Compound	Space group	System	Functional	Mean distance to the closest neighbouring atom [Å]	Film thickness measured between the outermost atomic centers [Å]	Shortest nearest-neighbor distance [Å]
(100) Zr4Ag3 surface	I4/mmm	film thickness 5.0 Å	r2SCAN meta-GGA	2.933	3.525	2.869